Simulation summary

According to DFT-LDA, Tl$_2$S$_2$Te (Cmc2$_1$) (remark: doubtful: it includes the strain energy of another functional's geometry) has a ΔE$_f$ of -0.19 eV/atom. According to r2SCAN meta-GGA, Pt$_4$NiAu (P4/mmm) has a ΔE$_f$ of -0.04 eV/atom. At the rVV10 level, Pt$_5$S$_3$Se$_5$Te$_2$ (P3m1) shows a ΔE$_f$ of -0.35 eV/atom. At the HSE06 hybrid DFT level, Ti$_5$FeN$_6$ (C2/m) (remark: not the ground state; doubtful: it includes the strain energy of another functional's geometry) shows a ΔE$_f$ of -1.56 eV/atom. At the HSE06 hybrid DFT level, Ga$_3$N$_2$P (C2) shows a ΔE$_f$ of -0.39 eV/atom. According to BEEF-vdW, Ca$_4$AuSnN$_2$ (Amm2) (remark: doubtful: it includes the strain energy of another functional's geometry) has a ΔE$_f$ of -0.77 eV/atom. At the DFT-LDA level, KGeTe$_3$ (P-1) shows a ΔE$_f$ of -0.39 eV/atom. At the DFT (PBEsol) level, YCuZn (P-62m) shows a ΔE$_f$ of -0.34 eV/atom. At the r2SCAN+rVV10 level, Ni$_5$Pt$_3$Si$_4$ (I-42m) shows a ΔE$_f$ of -0.54 eV/atom. According to DFT (PBEsol), BaCuSn (P4/nmm) has a ΔE$_f$ of -0.41 eV/atom. According to DFT (PBEsol), La$_{18}$Ir$_3$Co$_2$Ni (P-1) has a ΔE$_f$ of -0.19 eV/atom. At the DFT (PBEsol) level, Hf$_4$Ti$_2$Si$_3$Ge (Amm2) shows a ΔE$_f$ of -0.83 eV/atom. According to HSE06 hybrid DFT, Pd6CdGa (P-6m2) has a ΔE$_f$ of -0.48 eV/atom. According to SevenNet-0 (machine-learned potential), Sr$_2$Cu$_3$AuSn$_4$ (P1) has a ΔE$_f$ of -0.42 eV/atom. At the r2SCAN meta-GGA level, Y$_3$IrO$_7$ (C222$_1$) (remark: not the ground state; doubtful: it includes the strain energy of another functional's geometry) shows a ΔE$_f$ of -2.98 eV/atom. At the optPBE-vdW level, YNi$_4$GaAl$_2$ (R-3m) (remark: doubtful: it includes the strain energy of another functional's geometry) shows a ΔE$_f$ of -0.52 eV/atom.